First-principles data

Crystal	Case	Method	Remark	Result
rocksalt (RS) Al0.67Sc0.33N supercell with substitutional doping of 2.08 Si per 100 cations and 2.08 C per 100 anions	fully relaxed, single Al31Sc16SiCN47 SQS	r²SCAN+rVV10	not checked against measurements	lattice constant a 4.214 Å
polar orthorhombic (Pca21) Hf0.5Zr0.5O2 with Mg on 6.25% of the cation sites and Nb on 12.5% of the cation sites	stress-free, one quasi-random Hf13Zr13Nb4Mg2O64 cell	LDA	not checked against measurements	lattice constant a 5.182 Å; lattice constant b 4.966 Å; lattice constant c 4.996 Å
wurtzite-structure ZnS with 33.3% of its cation sites occupied by Mg	fully relaxed, single Zn32Mg16S48 SQS	HSE	not checked against measurements	lattice constant a 3.898 Å; lattice constant c 6.344 Å
perovskite SrTiO3 with 1 Sr replaced by Pb in a supercell of 8 formula units	stress-free, space group R3, pseudocubic axes a ≤ b ≤ c	LDA	not checked against measurements	lattice constant a 3.860 Å; lattice constant b 3.860 Å; lattice constant c 3.860 Å; volume per formula unit 57.52 Å³; mean bond angle at the anions that join octahedra 170.2 degrees; largest deviation of a cell angle from 90° 0.1 degrees
polar orthorhombic (Pca21) ZrO2 with V on 6.25% of the cation sites and N on 3.12% of the anion sites	stress-free, one quasi-random Zr30V2O62N2 cell	GGA-PBEsol	not checked against measurements	lattice constant a 5.269 Å; lattice constant b 5.033 Å; lattice constant c 5.060 Å
polar orthorhombic (Pca21) Hf0.5Zr0.5O2 with Sc on 9.38% of the cation sites and V on 9.38% of the cation sites	stress-free, one quasi-random Hf13Zr13Sc3V3O64 cell	r²SCAN+rVV10	not checked against measurements	lattice constant a 5.275 Å; lattice constant b 5.004 Å; lattice constant c 5.050 Å
ZnO in the NaCl (B1) structure containing 25% lithium and 25% indium on the metal sites	fully relaxed, single Zn24Li12In12O48 SQS	LDA	not checked against measurements	lattice constant a 4.294 Å
Mg-Si co-doped h-BN-like AlN (16.7% Mg, 16.7% Si of cation sites), constrained to be planar	lattice-matched in plane to wurtzite (0001), biaxially strained by -3%, one SQS supercell (Al32Mg8Si8N48)	r²SCAN+rVV10	not checked against measurements	lattice constant a 3.023 Å; lattice constant c 4.921 Å
Ga-Y co-doped h-BN-like AlN (8.33% Ga, 8.33% Y of cation sites), constrained to be planar	fully relaxed, single Al40Ga4Y4N48 SQS	LDA	not checked against measurements	lattice constant a 3.341 Å; lattice constant c 4.225 Å
layered h-AlN (constrained flat) with 16.7% Y on the cation sublattice and the dopants restricted to every other c-plane	unstrained Al40Y8N48 supercell	LDA	not checked against measurements	lattice constant a 3.393 Å; lattice constant c 4.315 Å
polar orthorhombic (Pca21) HfO2 with Ga on 9.38% of the cation sites and V on 9.38% of the cation sites	stress-free, one quasi-random Hf26Ga3V3O64 cell	r²SCAN	not checked against measurements	lattice constant a 5.319 Å; lattice constant b 4.978 Å; lattice constant c 5.035 Å
layered hexagonal (held flat) AlN with Be on 16.7% of the cation sites and Sn on 16.7% of the cation sites	stress-free, one quasi-random Al32Be8Sn8N48 cell	r²SCAN+rVV10	not checked against measurements	lattice constant a 3.272 Å; lattice constant c 4.433 Å